Task: estimate the r2SCAN result for the (101) face of tetragonal Zr5Fe4Rh (space group #123) (6.2 Å thick layer).
Answer: work function 3.74 eV

Task: estimate the PBEsol+DMFT result for the (100) face of tetragonal DyFe4Si2 (space group #136) (10.4 Å thick layer).
Answer: largest local d moment surviving at long times in the paramagnet 1.712 Bohr magnetons and max. d-shell μ_inst 2.302 Bohr magnetons